formula	symmetry	case	functional	result
ZrBeSi	P63/mmc	-	PET-MAD-S 1.6 (machine-learned potential)	lowest optical phonon at the zone centre (negative if imaginary) 181.7 cm⁻¹
Ba3TaTi2O9	P4/mmm	-	MACE-MPA-0 (machine-learned potential)	lowest optical phonon at the zone centre (negative if imaginary) -71.21 cm⁻¹
CdHgZnS3	P3m1	-2% biaxial strain in the (0001) plane	PBE	lowest optical phonon at the zone centre (negative if imaginary) 27.72 cm⁻¹
In3AlAs4	Cm	-	PET-OMat-S (machine-learned potential)	lowest optical phonon at the zone centre (negative if imaginary) 42.92 cm⁻¹
LaYAl2O6	P4/mmm	-	MACE-MPA-0+D3(BJ) (machine-learned potential)	lowest optical phonon at the zone centre (negative if imaginary) -162.9 cm⁻¹
cubic inverse perovskite Ca3GeO	-	-	PET-MAD-S 1.6 (machine-learned potential)	lowest optical phonon at the zone centre (negative if imaginary) 118.2 cm⁻¹
LiIn3	Pm-3m	-	LDA	lowest optical phonon at the zone centre (negative if imaginary) 63.14 cm⁻¹
BaCaHf2O6	Pmm2	-	SevenNet-l3i5 (machine-learned potential)	lowest optical phonon at the zone centre (negative if imaginary) -109.0 cm⁻¹
Ga7As6Sb	I-4m2	-	PET-OMat-S (machine-learned potential)	lowest optical phonon at the zone centre (negative if imaginary) 42.18 cm⁻¹
Mg2SnTiO6	P4mm	-	PBE	lowest optical phonon at the zone centre (negative if imaginary) -92.78 cm⁻¹; mean electronic relative permittivity 3.851; long-wavelength refractive index (mean over directions) 1.962; birefringence (extraordinary less ordinary index) -0.028
MnFe2CoB2	Cmm2	-	SevenNet-l3i5 (machine-learned potential)	lowest optical phonon at the zone centre (negative if imaginary) 82.70 cm⁻¹
KNa2AuO2	I4mm	-	r2SCAN	lowest optical phonon at the zone centre (negative if imaginary) 97.30 cm⁻¹